Calculated properties

[r2SCAN meta-GGA] YMg₃Pd₂ (P6/mmm): resistivity–mean free path product along the worst axis = 14.8 ×10⁻¹⁶ Ω m²
[r2SCAN meta-GGA] TiAu2Zn2 (Cmcm): resistivity–mean free path product along the worst axis = 35.0 ×10⁻¹⁶ Ω m²
[r2SCAN meta-GGA] Sc₄NbZn₅ (P4/mmm): resistivity–mean free path product along the worst axis = 17.6 ×10⁻¹⁶ Ω m²
[r2SCAN meta-GGA] Hf₂Co₅AlB₂ (P4/mbm): resistivity–mean free path product along the worst axis = 47.2 ×10⁻¹⁶ Ω m², spin polarization of the current = 61 %
[r2SCAN+rVV10] tin ditelluride (R-3m): resistivity–mean free path product along the worst axis = 44.1 ×10⁻¹⁶ Ω m²
[r2SCAN meta-GGA] ZrPd5Au2 (Pbam): resistivity–mean free path product along the worst axis = 33.0 ×10⁻¹⁶ Ω m²
[r2SCAN meta-GGA] HfCoPt2 (I4/mmm): resistivity–mean free path product along the worst axis = 17.9 ×10⁻¹⁶ Ω m², spin polarization of the current = 12 %
[r2SCAN+rVV10] La4Sb3As (Cmmm): resistivity–mean free path product along the worst axis = 309 ×10⁻¹⁶ Ω m²
[r2SCAN meta-GGA] NiCu₃Al₄ (P4/mmm): resistivity–mean free path product along the worst axis = 14.6 ×10⁻¹⁶ Ω m²
[r2SCAN meta-GGA] La₂Pd₉Sn₄ (P-3m1): resistivity–mean free path product along the worst axis = 35.7 ×10⁻¹⁶ Ω m²
[r2SCAN+rVV10] Ag₂AuSnSe₄ (I-42m): resistivity–mean free path product along the worst axis = 29.7 ×10⁻¹⁶ Ω m²
[r2SCAN meta-GGA] MgZr₂Ir₃ (P4/mmm): resistivity–mean free path product along the worst axis = 21.5 ×10⁻¹⁶ Ω m²